Calculated properties

- K<sub>2</sub>SrCd<sub>2</sub>O<sub>4</sub> (C2/m), (010) face, d<sub>slab</sub> = 7.4 Å: HISS ionization potential (IP) 5.15 eV
- MgGaAs (C2), (100) face, d<sub>slab</sub> = 11.1 Å: HSE06 hybrid DFT ionization potential (IP) 4.52 eV
- InGa<sub>2</sub>N<sub>2</sub>As (P3m1), (11-20) face, d<sub>slab</sub> = 3.6 Å: GGA-PBEsol ionization potential (IP) 5.47 eV
- protactinium(IV) chloride (I4<sub>1</sub>/amd), (001) face, d<sub>slab</sub> = 9.4 Å: HISS ionization potential (IP) 7.11 eV
- β-thulium pyrosilicate, (110) face, d<sub>slab</sub> = 5.3 Å: r2SCAN meta-GGA (remark: not the ground state) ionization potential (IP) 6.39 eV
- Hg2ZnSTe2 (I-4m2), (100) surface, 6.5 Å film: HSEsol ionization potential (IP) 5.49 eV
- calcium thiosilicate (Fddd), (001) face, d<sub>slab</sub> = 11.2 Å: BLYP ionization potential (IP) 5.64 eV
- K<sub>2</sub>VCl<sub>3</sub>F (Immm), (010) face, d<sub>slab</sub> = 7.3 Å: LDA+U (remark: not the ground state) ionization potential (IP) 3.52 eV
- CrAsTe (Pca2<sub>1</sub>), (100) face, d<sub>slab</sub> = 6.3 Å: r2SCAN meta-GGA ionization potential (IP) 5.26 eV
- ordered MgSn<sub>0.5</sub>Si<sub>0.5</sub>P<sub>2</sub> (I-4), (100) face, d<sub>slab</sub> = 8.7 Å: HSE06 hybrid DFT ionization potential (IP) 5.30 eV
- WMoS2Se2 (P2/m), sheet, 1 layer: vdW-DF2 (remark: doubtful) ionization potential (IP) 6.12 eV
- wurtzite cadmium monoxide (P6<sub>3</sub>mc), (11-20) face, d<sub>slab</sub> = 3.6 Å: GGA-PBEsol ionization potential (IP) 6.09 eV
- LiTl<sub>2</sub>GaF<sub>6</sub> (P-3m1), (11-20) face, d<sub>slab</sub> = 8.8 Å: DFT-LDA ionization potential (IP) 7.59 eV
- SrCaNCl (R3m), (11-20) surface, 3.7 Å film: HSE06 hybrid DFT ionization potential (IP) 3.06 eV
- Ba2SnGe (Amm2), (010) surface, 5.2 Å film: MGGAC ionization potential (IP) 1.79 eV
- ordered GaTe<sub>0.25</sub>S<sub>0.75</sub> (Cm), free-standing 2D crystal, 1-layer slab: DFT-LDA (remark: doubtful) ionization potential (IP) 5.31 eV
- Fr2NiCl6 (Fm-3m), (110) surface, 3.6 Å film: HISS+SOC ionization potential (IP) 7.90 eV
- BiSF, O replacing S (O<sub>S</sub>) in a sheet, 25% O substitution: HSEsol (remark: doubtful) ionization potential (IP) 7.56 eV
- KCdBiCl<sub>6</sub> (P312), (11-20) face, d<sub>slab</sub> = 3.5 Å: r2SCAN meta-GGA ionization potential (IP) 7.29 eV
- ZrSnS<sub>3</sub>Se (Pmn2<sub>1</sub>), free-standing 2D crystal, 1-layer slab: rMS-RPBEl (remark: doubtful) ionization potential (IP) 6.31 eV
- Tl<sub>2</sub>PdHgCl<sub>6</sub> (C2/m), (100) face, d<sub>slab</sub> = 10.3 Å: HLE17 ionization potential (IP) 7.60 eV
- SrCuBi (P6<sub>3</sub>/mmc), (11-20) face, d<sub>slab</sub> = 9.2 Å: HSE12 ionization potential (IP) 4.03 eV
- Ra2Sn (Fm-3m), (111) surface, 9.8 Å film: HSE06 hybrid DFT (remark: doubtful: this k-mesh is coarse for a metal) ionization potential (IP) 2.23 eV
- GeBiTe<sub>3</sub> (P-31m), free-standing 2D crystal, 2L: r2SCAN+D3(BJ) ionization potential (IP) 5.23 eV